First-principles data

With rev-vdW-DF2, we obtain for Al(CH₃) adsorbed on Al-terminated Al₃Ta(110) precovered with 9.3 C per nm² (A = 1.4 nm²) (remark: the surface itself rearranges; the layer rearranges into a lower form than its reference; the layer has a lower arrangement that the search missed; the search may have missed a lower arrangement of the layer; may include a further rebuilding of the surface) a work function change upon adsorption, ΔΦ of 0.16 eV and an upper end of the adsorbate's harmonic vibrational spectrum of 3009 1/cm.